Calculated properties

| Crystal | Symmetry | Functional | Result |
|---|---|---|---|
| La3AuSnS7 | P63 | r2SCAN + SOC | valence-band spin splitting 99 meV; VB spin-splitting coefficient α 0.48 eV Å; conduction-band spin splitting 8 meV |
| Rb2ZrTe3 | P21/c | r2SCAN + SOC | valence-band spin splitting 0.00 meV; VB spin-splitting coefficient α 0.00 eV Å; conduction-band spin splitting 0.00 meV; conduction-band spin-splitting constant α 0.00 eV Å |